Calculated properties

Experimentally, HgGa2Se4 (I-4) has a smallest direct gap of 1.95 eV (thiogallate, 300 K, optical). Calculations on defect chalcopyrite HgGa2Se4 (on the r2SCAN+rVV10 structure) with LAK yield a computed minimum direct energy gap of 1.72 eV.